Simulation summary

crystal  symmetry  case  method  calculated widest gap near the Fermi level [eV]  calculated gap between filled and empty levels [eV]
orthorhombic HMgN  Ama2  -  HSE06  3.965  3.965
orthorhombic AlAsIn₃P₃  Pmm2  tellurium substituting for arsenic (Te_As), site fraction 1/4  HSE06  1.304  0.000